First-principles data

We ran GGA-PBEsol on TlAlAs2 [No. 123] and found that its average DOS within approximately ±0.2 eV of the Fermi level is 0.393 states/eV per atom and its mean carrier speed at the Fermi energy is 8.515 10⁵ m/s.